At the DFT-r2SCAN level, the 119Sn Mössbauer spectrum of ordered Ba₀.₅Sr₀.₅Sn₂ in P2/m shows an average Mössbauer isomer shift (IS) referenced to CaSnO₃ or SnO₂ of 2.14 mm/s.